| Formula | Symmetry | Case | Functional | Remark | Substitution energy [eV] |
|---|---|---|---|---|---|
| MgLaZnIn | F4̄3m | mercury-for-zinc substitution (Hg_Zn), 1-in-8 replacement | rMS-RPBEl | doubtful: it includes the strain energy of another functional's geometry | -0.60 |
| ThSi2-type yttrium disilicide | - | scandium-for-yttrium substitution (Sc_Y), 1-in-10 replacement | GGA-PBEsol | - | 0.62 |
| tetragonal lanthanum vanadate | - | gallium-for-vanadium substitution (Ga_V), 1-in-6 replacement | WC | doubtful: it includes the strain energy of another functional's geometry | 7.91 |
| HfRhCuAl | F4̄3m | niobium-for-hafnium substitution (Nb_Hf), 1-in-8 replacement | GGA-PBEsol | - | 0.86 |
| Sn₆GeSi₅ | Pm | antimony-for-silicon substitution (Sb_Si) (site 3 of 5), 1-in-10 replacement | optB88-vdW | doubtful: it includes the strain energy of another functional's geometry | 0.24 |
| La₅InAl₄ | P4/mmm | thallium-for-aluminum substitution (Tl_Al) (site 2 of 2), 1-in-16 replacement | HSE | - | -0.11 |
| Ca₃ZnN | Pm3̄m | oxygen-for-nitrogen substitution (O_N), 1-in-8 replacement | vdW-DF | doubtful: it includes the strain energy of another functional's geometry | -3.50 |
| In2AlAs2Sb | I-4m2 | Si substituting for As, 1 in 10 | SG4 | doubtful | 1.30 |
| Y₃RhPd₂Sn₃ | P31m | bismuth-for-tin substitution (Bi_Sn), 1-in-9 replacement | r²SCAN | - | 0.40 |
| CuAu-ordered CuInS2 | P-4m2 | Hf substituting for In, 1 in 8 | HSE | doubtful: it includes the strain energy of another functional's geometry | -0.76 |
| NbPd₉Ag₂ | P4/mmm | gold-for-palladium substitution (Au_Pd) (site 1 of 4), 1-in-18 replacement | HSE | - | 0.52 |
| cinnabar-type mercury selenide | P3₂21 | niobium-for-mercury substitution (Nb_Hg), 1-in-12 replacement | rev-vdW-DF2 | - | 0.28 |
| Pt₂Cu₃ | C2/m | zinc-for-platinum substitution (Zn_Pt), 1-in-12 replacement | r²SCAN | - | -0.60 |
| TiZnIn₂ | P4/mmm | copper-for-zinc substitution (Cu_Zn), 1-in-8 replacement | LDA | doubtful: it includes the strain energy of another functional's geometry | 0.00 |
| Sc3Au2Ga4 | C2/m | Zn substituting for Ga (next to 1 Au and 2 Ga), 1 in 16 | HSE | - | 0.20 |
| Sn₃Si₅C₃Ge₅ | Pm | bismuth-for-germanium substitution (Bi_Ge) (site 1 of 5), 1-in-10 replacement | BEEF-vdW | doubtful: it includes the strain energy of another functional's geometry | 1.97 |
| Ag₃NO₃Se | R3c | tin-for-silver substitution (Sn_Ag), 1-in-12 replacement | HSE | - | 0.65 |
| Ti₃Ta₂NbRu₆ | P3̄m1 | tungsten-for-tantalum substitution (W_Ta), 1-in-8 replacement | SOGGA11 | doubtful: it includes the strain energy of another functional's geometry | 1.47 |
| Ge2N2O | Cm | Rh substituting for Ge, 1 in 12 | PET-OMat-S (machine-learned potential) | - | 4.79 |
| Ag5Cu2 | R-3m | Zn substituting for Ag (site 1 of 3), 1 in 20 | PET-MAD-S 1.6 (machine-learned potential) | - | -0.12 |
| In₂Ga₃Sb₅ | F222 | selenium-for-antimony substitution (Se_Sb) (next to 4 In and 2 Sb), 1-in-15 replacement | r²SCAN | - | -0.78 |
| USb2 | P4/nmm | Pb substituting for Sb (8-fold site), 1 in 16 | MACE-MPA-0 (machine-learned potential) | - | 0.79 |
| HfTi₄N₅ | I4/mmm | tantalum-for-hafnium substitution (Ta_Hf), 1-in-5 replacement | TM | doubtful: it includes the strain energy of another functional's geometry | 1.43 |
| Sr₄PbS₅ | I4/mmm | antimony-for-sulfur substitution (Sb_S) (next to 6 Sr), 1-in-25 replacement | LDA | doubtful: it includes the strain energy of another functional's geometry | 4.48 |
| Ge7SSe2Te4 | Cm | As substituting for Te (site 2 of 4), 1 in 12 | r²SCAN | doubtful | 0.56 |
| Hf3Co3Ga | Cmcm | Si substituting for Ga, 1 in 6 | r2SCAN+SOC | doubtful: it includes the strain energy of another functional's geometry | -0.49 |
| beta-molybdenum digermanide | - | tungsten-for-germanium substitution (W_Ge), 1-in-18 replacement | PET-OMat-S (machine-learned potential) | - | 1.89 |
| Ga4Al2AsSb5 | P3m1 | Te substituting for Sb (site 3 of 5), 1 in 20 | LDA | doubtful: it includes the strain energy of another functional's geometry | 0.15 |
| Ba2Pd4ZnAs3 | P-4m2 | Pt substituting for Pd (site 2 of 3), 1 in 16 | GGA-PBEsol | doubtful: the cells may differ in a second way, such as a distortion that only some of them made, so their differences needn't come from the stated change | 0.07 |
| HgAsP | R3m | selenium-for-phosphorus substitution (Se_P), 1-in-16 replacement | HSE | doubtful: it includes the strain energy of another functional's geometry | 2.01 |
| rhombohedral barium bismuthate | R3̄ | tantalum-for-barium substitution (Ta_Ba), 1-in-8 replacement | HSE | doubtful: it includes the strain energy of another functional's geometry | -1.21 |
| Cu₁₇In₂ | R3̄m | lithium-for-copper substitution (Li_Cu) (14-fold site), 1-in-34 replacement | HSE | - | -0.49 |